{"compound": "LaNi", "space_group": "C2/m, monoclinic", "method": "DFT-HSE06", "computed band gap [eV]": 0.00, "expt.": "LaNi (Cmcm): band gap = 0 eV (a metal, no gap)"}
{"compound": "Hf4RhZn", "space_group": "P4/mmm, tetragonal", "system": "under biaxial strain of +3% in the (001) plane", "method": "MACE-MPA-0 (machine-learned potential)", "lowest optical phonon at the zone centre (negative if imaginary) [cm⁻¹]": 57.94}
{"compound": "FrScO2", "space_group": "P63/mmc, hexagonal", "method": "DFT-r2SCAN", "volume [Å³ per atom]": 17.0}
{"compound": "RhPt2Zn", "space_group": "Cmmm, orthorhombic", "system": "(001) biaxial strain, ε_∥ = -4.5%, ε_⊥ = 0", "method": "r2SCAN+SOC", "density of states within about 0.2 eV of the Fermi level [states/eV per atom]": 0.683, "mean Fermi velocity [10⁵ m/s]": 5.205, "energy relative to the unstrained cell [meV/atom]": 116.9, "mean in-plane stress, positive in tension [GPa]": -32.63}
{"compound": "Ba2MgCl6", "space_group": "P-62m", "method": "DFT-PBEsol", "static dielectric constant": 18.3}
{"compound": "CdZn4Se4Te", "space_group": "Cm", "method": "DFT-HSE06", "computed smallest direct gap [eV]": 1.802, "hole mass (harmonic mean over directions) [m_e]": 0.303}
{"compound": "V2WC2", "space_group": "R3m, rhombohedral", "method": "DFT-HSE06", "lowest optical phonon at the zone centre (negative if imaginary) [cm⁻¹]": 117.6}
{"compound": "Hf2ZrTaN4", "space_group": "P3m1", "method": "MACE-MPA-0 (machine-learned potential)", "formation energy [eV per atom]": -1.60}